Within r²SCAN, Mg3Zr2In3 (space group No. 47) is found to have a number of 4d electrons per zirconium atom in filled states of 3.5, an occupied Zr 4d band centre relative to EF of -1.58 eV, a number of 5s electrons per indium atom in filled states of 1.3, an occupied In 5s band centre relative to EF of -5.97 eV, a number of 5p electrons per indium atom in filled states of 2.7 and an occupied In 5p band centre relative to EF of -2.72 eV. LaAuBi2 (space group No. 129) was studied in r2SCAN+rVV10, where its number of 5d electrons per lanthanum atom in filled states equals 2.2, its occupied La 5d band centre relative to EF equals -2.55 eV, its number of 4f electrons per lanthanum atom in filled states equals 0.2, its occupied La 4f band centre relative to EF equals -1.47 eV, its number of 5d electrons per gold atom in filled states equals 9.7 and its occupied Au 5d band centre relative to EF equals -4.63 eV. InRh3O6 (space group No. 65) was studied in r²SCAN, where its number of 2p electrons per oxygen atom in filled states equals 4.8 and its occupied O 2p band centre relative to EF equals -4.35 eV. Li2SnP2O7 (space group No. 2) was studied in r²SCAN, where its number of 2p electrons per oxygen atom in filled states equals 5.1 and its normalized first moment of the occupied O 2p projected density of states about the VBM equals -3.62 eV. Within r²SCAN, MgPt2Ag (space group No. 139) is found to have a number of 5d electrons per platinum atom in filled states of 9.3, an occupied Pt 5d band centre relative to EF of -2.65 eV, a number of 4d electrons per silver atom in filled states of 9.8 and an occupied Ag 4d band centre relative to EF of -4.68 eV. Within r²SCAN, NaMgScF6 (space group No. 163) is found to have a number of 3d electrons per scandium atom in filled states of 1.0, a normalized first moment of the occupied Sc 3d projected density of states about the VBM of -1.84 eV, a number of 2p electrons per fluorine atom in filled states of 5.7 and a normalized first moment of the occupied F 2p projected density of states about the VBM of -1.11 eV. Na2TlCdF8 (space group No. 47) was studied in r²SCAN, where its number of 6s electrons per thallium atom in filled states equals 0.6, its occupied Tl 6s band centre relative to EF equals -4.60 eV, its number of 6p electrons per thallium atom in filled states equals 0.5, its occupied Tl 6p band centre relative to EF equals -2.50 eV, its number of 4d electrons per cadmium atom in filled states equals 9.9 and its occupied Cd 4d band centre relative to EF equals -4.95 eV. CuAsTe (space group No. 62) was studied in r²SCAN, where its number of 5s electrons per tellurium atom in filled states equals 1.8, its occupied Te 5s band centre relative to EF equals -11.82 eV, its number of 5p electrons per tellurium atom in filled states equals 4.4 and its occupied Te 5p band centre relative to EF equals -3.48 eV. Within r²SCAN, Sr2TiRuO6 (space group No. 123) is found to have a number of 3d electrons per titanium atom in filled states of 2.0, an occupied Ti 3d band centre relative to EF of -4.81 eV, a number of 4d electrons per ruthenium atom in filled states of 5.9, an occupied Ru 4d band centre relative to EF of -4.17 eV, a number of 2p electrons per oxygen atom in filled states of 5.0 and an occupied O 2p band centre relative to EF of -4.06 eV. Within r2SCAN+rVV10, Ba6TlSb2I3 (space group No. 12) is found to have a number of 5p electrons per barium atom in filled states of 6.0, a normalized first moment of the occupied Ba 5p projected density of states about the VBM of -14.34 eV, a number of 6s electrons per thallium atom in filled states of 1.7, a normalized first moment of the occupied Tl 6s projected density of states about the VBM of -6.19 eV, a number of 6p electrons per thallium atom in filled states of 3.2 and a normalized first moment of the occupied Tl 6p projected density of states about the VBM of -0.57 eV. YB4 (space group No. 127) was studied in r²SCAN, where its number of 4d electrons per yttrium atom in filled states equals 1.9, its occupied Y 4d band centre relative to EF equals -4.02 eV, its number of 2p electrons per boron atom in filled states equals 2.5 and its occupied B 2p band centre relative to EF equals -5.34 eV. Y2Co3Al9 (space group No. 63) was studied in r²SCAN, where its number of 4d electrons per yttrium atom in filled states equals 2.5, its occupied Y 4d band centre relative to EF equals -2.27 eV, its number of 3d electrons per cobalt atom in filled states equals 8.1, its occupied Co 3d band centre relative to EF equals -1.45 eV, its number of 3p electrons per aluminum atom in filled states equals 2.2 and its occupied Al 3p band centre relative to EF equals -3.33 eV.